With PET-OMat-S (machine-learned potential), we obtain for orthorhombic NiAuSi2 (Pmn2_1) a lowest optical phonon frequency at Γ (imaginary shown as negative) of 44.14 cm⁻¹.
Calculations on rhombohedral InAg7O4 (R-3m) with MACE-MPA-0 (machine-learned potential) (remark: doubtful: it relaxed to a cell whose proportions differ from the given one's by over 8%) yield a lowest optical phonon frequency at Γ (imaginary shown as negative) of -50.38 cm⁻¹.